DFT results

amorphous gallium zinc oxide with an atomic Ga:Zn ratio of 5:1, Ga atom (with a share of the trapped electrons; neighbours O at 1.92, 1.95 and 1.96 Å; nearest metal Zn at 2.43 Å; 3.13 Å from the defect) at interstitial H (charge -1; as a hydroxyl; nearest metals Ga at 2.3 Å, Ga at 2.4 Å, Ga at 2.6 Å, Zn at 2.7 Å and Ga at 3.1 Å) | r2SCAN ΔSCF (remark: not checked against measurements; a learned potential made the glass; metals trap two of the electrons; without the cell's charged background, about 0.2 eV higher per unit of positive charge) | Ga 2p core-level binding energy shift relative to the Ga average in the defect-free film -0.57 eV
amorphous In-Ga oxide (In:Ga = 1:5), Ga atom (neighbours O at 1.78, 1.91 and 1.92 Å; H at 1.59 Å; nearest metal Ga at 2.97 Å; 1.59 Å from the defect) at an O vacancy holding one H (charge +1; as H on metal; the missing O was bonded to 4 Ga; nearest metals Ga at 1.9 Å, Ga at 2.2 Å, Ga at 2.3 Å, Ga at 2.5 Å and Ga at 3.3 Å) | LAK ΔSCF on r2SCAN geometries (remark: not checked against measurements; a learned potential made the glass; without the cell's charged background, about 0.2 eV higher per unit of positive charge) | Ga 2p core-level binding energy shift relative to the Ga average in the defect-free film -0.10 eV
amorphous gallium zinc oxide with an atomic Ga:Zn ratio of 2:1, Ga atom (neighbours O at 1.81, 1.82 and 1.86 Å; H at 1.67 Å; nearest metal Ga at 3.12 Å; 1.67 Å from the defect) at an O vacancy holding two H (charge 0; as two H on metals; the missing O was bonded to 3 Ga; nearest metals Ga at 1.8 Å, Ga at 2.1 Å, Ga at 2.2 Å, Zn at 3.4 Å and Ga at 3.5 Å) | HSE06 ΔSCF on r2SCAN geometries (remark: not checked against measurements; a learned potential made the glass) | Ga 2p core-level binding energy shift relative to the Ga average in the defect-free film 0.45 eV